| crystal | space group | system | theory | remark | result | experiment |
|---|---|---|---|---|---|---|
| Cs2KGaF6 | Fm-3m | - | HSE06+BSE | - | electron–hole binding energy of the lowest direct excitonic state 1.824 eV; lowest bright exciton energy 7.321 eV; index of refraction at 589 nm (excitons included) 1.563 | - |
| Be2Hg3Se2Te3 | R3m | - | PET-OMat-S (machine-learned potential) | - | incompressibility 41 GPa | - |
| C4H6N10 | P21/c | - | HSE06+D3(BJ) | - | calculated Eg (direct) 2.369 eV | - |
| NiFe2Se4 | C2/m | -2.25% biaxial strain parallel to (001) | HSE06 | - | net spin moment 0.73 μB/atom | - |
| HfZrTi2O8 | Cm | - | GLLB-SC | - | me* 1.25 m_0 | - |
| CoCuAl | I4mm | -1.5% [100] uniaxial strain | LDA | - | density of states N(E) averaged over approximately EF ± 0.2 eV 0.508 states/eV per atom; average Fermi velocity 3.766 10⁵ m/s | - |
| ZnAl4As4S | R3m | -1.2% biaxial strain parallel to (0001) | PBEsol | - | hole eff. mass (directional harmonic avg.) 0.298 m_0; energy relative to the unstrained structure 3.151 meV atom⁻¹; mean in-plane stress σ∥ (positive = tensile) -1.927 GPa | - |
| C4Cl6 | C2/m | at a pressure of 1.5 GPa | HSE06+D3 | - | calculated Eg (direct) 5.683 eV; hole eff. mass (directional harmonic avg.) 1.863 m_0 | - |
| Ga2Sb2Te5Se | P1 | - | AM05 | doubtful | hole eff. mass (directional harmonic avg.) 0.474 m_0 | - |
| Co3PdNi2 | Amm2 | - | HISS | - | density of states N(E) averaged over approximately EF ± 0.2 eV 0.323 states/eV per atom; DOS spin polarization near EF -40.51 %; maximum atom-resolved spin moment 2.311 Bohr magnetons | - |
| AgH2OCl | Pmma | -1% biaxial strain parallel to (001) | r2SCAN | - | maximum first-shell bond length around chlorine 2.234 Å; out-of-plane strain normal to (001) 1.347 % | - |
| ZrZnPbAl | Pmmm | - | PBEsol | - | average volume per atom 19.3 Å3/atom | - |
| CoCu3 | Pm-3m | - | PBEsol | - | calculated E_gap 0.00 eV | - |
| C3H3BrO2 | Cmc21 | at a pressure of 2 GPa | vdW-DF-C09 | - | calculated Eg (direct) 2.868 eV | - |
| corundum-type indium(III) sulfide | - | -1% [11-20] uniaxial strain | r2SCAN | - | calculated E_gap 1.02 eV | unstrained In2S3 (β, I41/amd): band gap = 2.1 eV (indirect) |
| CuSbSeTe | R-3m | - | LDA | doubtful: it includes the strain energy of another functional's geometry | formation energy -0.02 eV atom⁻¹ | - |